Calculated properties

Crystal; Space group; Case; Method; Remark; Result
silver aluminum tin selenide AgAlSnSe4; Imma; -; HSE06; -; median energy of the optical transitions 5.021 eV
Ag5F3Br2(100); C2/m; 20.6 Å thick; SevenNet-l3i5 (machine-learned potential); -; surface energy 0.23 J/m²
copper germanium sulfide; Imm2; Rh_{Ge} center, substituted fraction x = 1/5; PBEsol; -; density of states within about 0.4 eV of the Fermi level 0.247 states/eV per atom
V2MoMn; F-43m; (110) surface, 8.3 Å film; WC; -; density of states within about 0.2 eV of the Fermi level 1.085 states/eV per atom
ScV3O6; R3; -; PET-OMat-S (machine-learned potential); -; bulk modulus 190 GPa
iron rhodium sulfide FeRhS4; P2_1/c; -; SevenNet-0 (machine-learned potential); -; bulk modulus 126 GPa
hafnium zirconium oxide HfZrO3; C2/m; -; MS-PBEl; doubtful: it includes the strain energy of another functional's geometry; energy of formation -2.84 eV per atom
W3VS4Se4; P3m1; Va_{W}[0] center (next to 6 Se), pure-element reservoirs, 36-atom supercell; mBEEF; doubtful: it includes the strain energy of another functional's geometry; defect formation energy 5.16 eV
IrNi5Zn4 intermetallic; P4/mmm; -; r²SCAN; -; theoretical band gap 0.00 eV
magnesium hafnium arsenide MgHfAs2; R-3m; (10-10) facet, 6.6 Å thick; PBEsol; -; theoretical band gap 0.00 eV
Zr2Ni2Sn intermetallic; P4_2/mnm; (100) facet, 10.5 Å thick; r2SCAN+rVV10; -; work function 3.68 eV
calcium lanthanum oxide CaLa2O4; Fd-3m; N_{O} center, substituted fraction x = 1/32; r2SCAN+D4; -; substitution energy 5.78 eV